Simulation summary

cubic Ti3In (Pm-3n) by HSE03 -> density of states within about 0.4 eV of the Fermi level 1.110 states/eV per atom
tetragonal TiS2 (I41/amd), Pd_Ti, 1 in 8 by vdW-DF2 -> substitution energy 3.95 eV